Task: estimate the r2SCAN shifted to the HSE06 gap result for orthorhombic NbTlK₂O₄ (Fmm2).
Answer: threshold energy for direct absorption of 1 per micrometer 4.44 eV, calculated absorption threshold measured from the band-gap energy 0.51 eV, threshold energy for direct absorption of 10 per micrometer 4.45 eV, α_direct at λ = 589 nm 0.00 per μm and photovoltaic efficiency limit of a 0.5 μm film from direct optical transitions 0.0 %

Task: estimate the r2SCAN shifted to the HSE06 gap result for Hg2OCl (C2/c).
Answer: threshold energy for direct absorption of 1 per micrometer 2.89 eV, calculated absorption threshold measured from the band-gap energy 0.11 eV, threshold energy for direct absorption of 10 per micrometer 2.91 eV, α_direct at λ = 589 nm 0.00 per μm and photovoltaic efficiency limit of a 0.5 μm film from direct optical transitions 5.7 %

Task: estimate the r2SCAN+U+rVV10 shifted to the HSE06 gap result for MnIBr (P21/c).
Answer: threshold energy for direct absorption of 1 per micrometer 4.29 eV, calculated absorption threshold measured from the band-gap energy 0.71 eV, threshold energy for direct absorption of 10 per micrometer 4.71 eV, α_direct at λ = 589 nm 0.00 per μm and photovoltaic efficiency limit of a 0.5 μm film from direct optical transitions 0.1 %

Q: What does r2SCAN+rVV10 shifted to the HSE06 gap give for monoclinic CaKPS₄ (P2₁/m)?
A: The threshold energy for direct absorption of 1 per micrometer is 4.17 eV, the calculated absorption threshold measured from the band-gap energy is 0.43 eV, the threshold energy for direct absorption of 10 per micrometer is 4.66 eV, the α_direct at λ = 589 nm is 0.00 per μm and the photovoltaic efficiency limit of a 0.5 μm film from direct optical transitions is 0.0 %.

Task: estimate the r2SCAN shifted to the HSE06 gap result for trigonal TiLaSbO₆ (P312).
Answer: threshold energy for direct absorption of 1 per micrometer 5.08 eV, calculated absorption threshold measured from the band-gap energy 0.38 eV, threshold energy for direct absorption of 10 per micrometer 5.16 eV, α_direct at λ = 589 nm 0.00 per μm and photovoltaic efficiency limit of a 0.5 μm film from direct optical transitions 0.0 %

Q: What does r2SCAN+rVV10 shifted to the HSE06 gap give for C5H15B10IO2 (P-1)?
A: The threshold energy for direct absorption of 1 per micrometer is 5.03 eV, the calculated absorption threshold measured from the band-gap energy is 0.07 eV, the threshold energy for direct absorption of 10 per micrometer is 6.10 eV, the α_direct at λ = 589 nm is 0.00 per μm and the photovoltaic efficiency limit of a 0.5 μm film from direct optical transitions is 0.0 %.

Q: What does r2SCAN shifted to the HSE06 gap give for rhombohedral Tl₂NaF₇ (R-3m)?
A: The threshold energy for direct absorption of 1 per micrometer is 4.15 eV, the calculated absorption threshold measured from the band-gap energy is 0.55 eV, the threshold energy for direct absorption of 10 per micrometer is 4.75 eV, the α_direct at λ = 589 nm is 0.00 per μm and the photovoltaic efficiency limit of a 0.5 μm film from direct optical transitions is 0.0 %.

Q: What does r2SCAN shifted to the HSE06 gap + SOC give for Rb3BaBi(P2O7)2 (P21)?
A: The threshold energy for direct absorption of 1 per micrometer is 5.19 eV, the calculated absorption threshold measured from the band-gap energy is 0.03 eV, the threshold energy for direct absorption of 10 per micrometer is 5.24 eV, the α_direct at λ = 589 nm is 0.00 per μm and the photovoltaic efficiency limit of a 0.5 μm film from direct optical transitions is 0.0 %.

Q: What does r2SCAN shifted to the HSE06 gap give for trigonal TiNpSrO₆ (P-31c)?
A: The threshold energy for direct absorption of 1 per micrometer is 3.96 eV, the calculated absorption threshold measured from the band-gap energy is 0.34 eV, the threshold energy for direct absorption of 10 per micrometer is 4.89 eV, the α_direct at λ = 589 nm is 0.00 per μm and the photovoltaic efficiency limit of a 0.5 μm film from direct optical transitions is 0.1 %.

Q: What does r2SCAN+rVV10 shifted to the HSE06 gap give for triclinic C₆H₁₆Cl₆N₄O₄Re (P-1)?
A: The threshold energy for direct absorption of 1 per micrometer is 3.50 eV, the calculated absorption threshold measured from the band-gap energy is 0.39 eV, the threshold energy for direct absorption of 10 per micrometer is 4.18 eV, the α_direct at λ = 589 nm is 0.00 per μm and the photovoltaic efficiency limit of a 0.5 μm film from direct optical transitions is 0.8 %.

Task: estimate the r2SCAN shifted to the HSE06 gap result for monoclinic Bi₂CuSe₄O₁₂ (P2₁/c).
Answer: threshold energy for direct absorption of 1 per micrometer 3.91 eV, calculated absorption threshold measured from the band-gap energy 0.05 eV, threshold energy for direct absorption of 10 per micrometer 5.76 eV, α_direct at λ = 589 nm 0.00 per μm and photovoltaic efficiency limit of a 0.5 μm film from direct optical transitions 0.0 %

Q: What does r2SCAN shifted to the HSE06 gap give for La2Th2O7 (P-4m2)?
A: The threshold energy for direct absorption of 1 per micrometer is 4.51 eV, the calculated absorption threshold measured from the band-gap energy is 0.29 eV, the threshold energy for direct absorption of 10 per micrometer is 5.77 eV, the α_direct at λ = 589 nm is 0.00 per μm and the photovoltaic efficiency limit of a 0.5 μm film from direct optical transitions is 0.0 %.

Task: estimate the r2SCAN+U shifted to the HSE06 gap result for Ni3TeO6 (R-3).
Answer: threshold energy for direct absorption of 1 per micrometer 4.00 eV, calculated absorption threshold measured from the band-gap energy 0.24 eV, threshold energy for direct absorption of 10 per micrometer 4.85 eV, α_direct at λ = 589 nm 0.00 per μm and photovoltaic efficiency limit of a 0.5 μm film from direct optical transitions 0.1 %

Task: estimate the r2SCAN+U shifted to the HSE06 gap result for rhombohedral UHoCa₂O₆ (R3) (remark: 4f levels left out).
Answer: threshold energy for direct absorption of 1 per micrometer 4.29 eV, calculated absorption threshold measured from the band-gap energy 0.23 eV, threshold energy for direct absorption of 10 per micrometer 5.70 eV, α_direct at λ = 589 nm 0.00 per μm and photovoltaic efficiency limit of a 0.5 μm film from direct optical transitions 0.0 %

Task: estimate the r2SCAN+rVV10 shifted to the HSE06 gap result for CsLi2SbI6 (R-3).
Answer: threshold energy for direct absorption of 1 per micrometer 3.32 eV, calculated absorption threshold measured from the band-gap energy 0.05 eV, threshold energy for direct absorption of 10 per micrometer 3.34 eV, α_direct at λ = 589 nm 0.00 per μm and photovoltaic efficiency limit of a 0.5 μm film from direct optical transitions 2.1 %

Q: What does r2SCAN+rVV10 shifted to the HSE06 gap give for rhombohedral Pb₂NaKCl₆ (R3)?
A: The threshold energy for direct absorption of 1 per micrometer is 4.35 eV, the calculated absorption threshold measured from the band-gap energy is 0.10 eV, the threshold energy for direct absorption of 10 per micrometer is 4.57 eV, the α_direct at λ = 589 nm is 0.00 per μm and the photovoltaic efficiency limit of a 0.5 μm film from direct optical transitions is 0.0 %.

Q: What does r2SCAN+rVV10 shifted to the HSE06 gap give for triclinic C₃H₃O₂N₄I (P-1)?
A: The threshold energy for direct absorption of 1 per micrometer is 3.06 eV, the calculated absorption threshold measured from the band-gap energy is 0.06 eV, the threshold energy for direct absorption of 10 per micrometer is 3.68 eV, the α_direct at λ = 589 nm is 0.00 per μm and the photovoltaic efficiency limit of a 0.5 μm film from direct optical transitions is 3.8 %.

Task: estimate the r2SCAN shifted to the HSE06 gap result for Pb5V3O12Cl (P63/m).
Answer: threshold energy for direct absorption of 1 per micrometer 4.16 eV, calculated absorption threshold measured from the band-gap energy 0.27 eV, threshold energy for direct absorption of 10 per micrometer 4.24 eV, α_direct at λ = 589 nm 0.00 per μm and photovoltaic efficiency limit of a 0.5 μm film from direct optical transitions 0.0 %

Q: What does r2SCAN shifted to the HSE06 gap give for monoclinic AgSiF₅ (C2/c)?
A: The threshold energy for direct absorption of 1 per micrometer is 6.16 eV, the calculated absorption threshold measured from the band-gap energy is 0.87 eV, the threshold energy for direct absorption of 10 per micrometer is 9.03 eV, the α_direct at λ = 589 nm is 0.00 per μm and the photovoltaic efficiency limit of a 0.5 μm film from direct optical transitions is 0.0 %.

Task: estimate the r2SCAN+rVV10 shifted to the HSE06 gap result for SCl2 (P212121).
Answer: threshold energy for direct absorption of 1 per micrometer 3.34 eV, calculated absorption threshold measured from the band-gap energy 0.08 eV, threshold energy for direct absorption of 10 per micrometer 3.47 eV, α_direct at λ = 589 nm 0.00 per μm and photovoltaic efficiency limit of a 0.5 μm film from direct optical transitions 2.0 %

Task: estimate the r2SCAN+rVV10 shifted to the HSE06 gap result for trigonal RhCdRbCl₆ (P312).
Answer: threshold energy for direct absorption of 1 per micrometer 3.71 eV, calculated absorption threshold measured from the band-gap energy 0.06 eV, threshold energy for direct absorption of 10 per micrometer 3.84 eV, α_direct at λ = 589 nm 0.00 per μm and photovoltaic efficiency limit of a 0.5 μm film from direct optical transitions 0.5 %

Q: What does r2SCAN+U shifted to the HSE06 gap give for rhombohedral CrCdF₆ (R-3)?
A: The threshold energy for direct absorption of 1 per micrometer is 3.25 eV, the calculated absorption threshold measured from the band-gap energy is 0.11 eV, the threshold energy for direct absorption of 10 per micrometer is 5.10 eV, the α_direct at λ = 589 nm is 0.00 per μm and the photovoltaic efficiency limit of a 0.5 μm film from direct optical transitions is 1.5 %.

Task: estimate the r2SCAN shifted to the HSE06 gap result for triclinic GaBi₂₅O₃₉ (P1).
Answer: threshold energy for direct absorption of 1 per micrometer 3.77 eV, calculated absorption threshold measured from the band-gap energy 0.34 eV, threshold energy for direct absorption of 10 per micrometer 4.01 eV, α_direct at λ = 589 nm 0.00 per μm and photovoltaic efficiency limit of a 0.5 μm film from direct optical transitions 0.4 %

Task: estimate the r2SCAN+rVV10 shifted to the HSE06 gap result for C10H6N6O3 (P-1).
Answer: threshold energy for direct absorption of 1 per micrometer 3.25 eV, calculated absorption threshold measured from the band-gap energy 0.15 eV, threshold energy for direct absorption of 10 per micrometer 3.94 eV, α_direct at λ = 589 nm 0.00 per μm and photovoltaic efficiency limit of a 0.5 μm film from direct optical transitions 1.5 %

Q: What does r2SCAN+rVV10 shifted to the HSE06 gap give for monoclinic C₁₄H₈N₂O₂ (P2₁/c)?
A: The threshold energy for direct absorption of 1 per micrometer is 3.50 eV, the calculated absorption threshold measured from the band-gap energy is 0.21 eV, the threshold energy for direct absorption of 10 per micrometer is 3.50 eV, the α_direct at λ = 589 nm is 0.00 per μm and the photovoltaic efficiency limit of a 0.5 μm film from direct optical transitions is 1.2 %.

Q: What does r2SCAN+rVV10 shifted to the HSE06 gap give for trigonal AgTlTeCl₆ (P312)?
A: The threshold energy for direct absorption of 1 per micrometer is 3.26 eV, the calculated absorption threshold measured from the band-gap energy is 0.28 eV, the threshold energy for direct absorption of 10 per micrometer is 3.51 eV, the α_direct at λ = 589 nm is 0.00 per μm and the photovoltaic efficiency limit of a 0.5 μm film from direct optical transitions is 2.3 %.

Task: estimate the r2SCAN shifted to the HSE06 gap result for trigonal SnNa₂TeO₆ (P-31c).
Answer: threshold energy for direct absorption of 1 per micrometer 4.87 eV, calculated absorption threshold measured from the band-gap energy 0.58 eV, threshold energy for direct absorption of 10 per micrometer 5.30 eV, α_direct at λ = 589 nm 0.00 per μm and photovoltaic efficiency limit of a 0.5 μm film from direct optical transitions 0.0 %

Task: estimate the r2SCAN shifted to the HSE06 gap + SOC result for orthorhombic Al₂YbS₄ (Cccm).
Answer: threshold energy for direct absorption of 1 per micrometer 2.81 eV, calculated absorption threshold measured from the band-gap energy 0.05 eV, threshold energy for direct absorption of 10 per micrometer 3.19 eV, α_direct at λ = 589 nm 0.00 per μm and photovoltaic efficiency limit of a 0.5 μm film from direct optical transitions 6.7 %

Q: What does r2SCAN+rVV10 shifted to the HSE06 gap give for monoclinic C₁₆H₁₄CuO₆ (P2₁/c)?
A: The threshold energy for direct absorption of 1 per micrometer is 3.55 eV, the calculated absorption threshold measured from the band-gap energy is 0.04 eV, the threshold energy for direct absorption of 10 per micrometer is 4.84 eV, the α_direct at λ = 589 nm is 0.00 per μm and the photovoltaic efficiency limit of a 0.5 μm film from direct optical transitions is 0.6 %.

Task: estimate the r2SCAN+rVV10 shifted to the HSE06 gap result for monoclinic K₂GeOS₂ (C2/m).
Answer: threshold energy for direct absorption of 1 per micrometer 4.41 eV, calculated absorption threshold measured from the band-gap energy 0.27 eV, threshold energy for direct absorption of 10 per micrometer 5.28 eV, α_direct at λ = 589 nm 0.00 per μm and photovoltaic efficiency limit of a 0.5 μm film from direct optical transitions 0.0 %

Task: estimate the r2SCAN+rVV10 shifted to the HSE06 gap result for monoclinic Zn₂MgK₂Se₄ (C2/m).
Answer: threshold energy for direct absorption of 1 per micrometer 3.11 eV, calculated absorption threshold measured from the band-gap energy 0.16 eV, threshold energy for direct absorption of 10 per micrometer 4.22 eV, α_direct at λ = 589 nm 0.00 per μm and photovoltaic efficiency limit of a 0.5 μm film from direct optical transitions 3.3 %

Q: What does r2SCAN shifted to the HSE06 gap give for NaTbSi2O6 (P-1) (remark: 4f levels left out)?
A: The threshold energy for direct absorption of 1 per micrometer is 6.95 eV, the calculated absorption threshold measured from the band-gap energy is 0.95 eV, the threshold energy for direct absorption of 10 per micrometer is 7.83 eV, the α_direct at λ = 589 nm is 0.00 per μm and the photovoltaic efficiency limit of a 0.5 μm film from direct optical transitions is 0.0 %.